DFT results

r2SCAN+D4 run on BiGeSe2I [R3m], (11-20) surface finished: surface energy = 0.32 J/m2
r2SCAN run on Ce3SbN [P63/mmc] finished: magnetic moment = 0.00 μB/atom